Computed values

With r²SCAN+rVV10 with HSE06 band edges, we obtain for an interstitial oxygen atom (O_{i}) in rhombohedral Bi2Te3 (remark: a lower state may be missing; a further charge may be stable; this method missed its lab check) a most positive stable charge state of 0.00 e and a lowest thermodynamically stable charge state of -2 e.